Calculated properties

crystal; symmetry; functional; mean Bader basin volume (Ba) [Å³]; mean Bader basin volume (Pt) [Å³]; mean Bader basin volume (Zn) [Å³]; mean Bader basin volume (Ga) [Å³]
tetragonal BaPt2ZnGa; I-4m2; DFT-r2SCAN; 24.2; 26.1; 14.0; 15.1